DFT results

Calculations on a Ga atom (bonded to 6 O; to 5 O without the defect; 2.49 Å from the defect) at interstitial H (charge -1; as a hydroxyl; nearest metals Ga at 2.4 Å, Ga at 2.5 Å, Zn at 2.5 Å, Zn at 2.7 Å and In at 2.9 Å) in InGaZnO4 in a low-density amorphous state at 5.53 g/cm³ with DFT-r2SCAN (remark: not checked against measurements; a learned potential made the glass; metals trap two of the electrons, and in HSE06 such forms are almost never as stable as charge +1; includes a lasting rearrangement of the glass; without the cell's charged background, about 0.2 eV higher per unit of positive charge; with the core hole its sign may differ) yield a Ga 1s XPS binding energy shift (initial-state approximation) referenced to the mean of all Ga sites in the defect-free film of 0.49 eV and a change in the atom's initial-state Ga 1s binding energy on introducing the defect of -0.03 eV.